crystal  space group  case  theory  remark  E_form [eV]
CdZn2Te3  P3m1  neutral F interstitial, 24-atom cell, from the pure elements  DFT (LDA)  doubtful: it includes the strain energy of another functional's geometry  -2.18
Ag10SbPS8  Cm  neutral Ag vacancy (site 3 of 6), 40-atom cell, from the pure elements  DFT (PBEsol)  -  0.23
ordered Hf0.5Ti0.5  Cm, monoclinic  neutral Ti-site vacancy (V_Ti) (site 1 of 3), supercell of 36 atoms, under hafnium-rich conditions  PET-MAD-S 1.6 (machine-learned potential)  -  1.90
Ba4FeNiO8  Pc  neutral O vacancy (site 8 of 8), 28-atom cell, from the pure elements  r²SCAN+rVV10  doubtful: it includes the strain energy of another functional's geometry  1.56